{"formula": "a-InGaZnO₄ obtained at a quenching rate of 3 K ps⁻¹", "case": "O atom (bonded to 1 In, 1 Ga and 2 Zn; 3.02 Å from the defect) at an O vacancy holding one H (charge -1; as H on metal; the missing O was bonded to 1 In and 2 Ga; nearest metals Ga at 1.6 Å, In at 1.6 Å, Ga at 2.2 Å, In at 3.1 Å and Ga at 3.6 Å)", "xc": "r²SCAN", "remark": "not checked against measurements; a learned potential made the glass; metals trap two of the electrons, and in HSE06 such forms are almost never as stable as charge +1; without the cell's charged background, about 0.2 eV higher per unit of positive charge; with the core hole its sign may differ", "initial-state O 1s core-level shift (CLS) from the mean O binding energy in the defect-free film [eV]": 0.02, "O 1s BE shift (initial state only, same atom, defective minus pristine) [eV]": -0.11}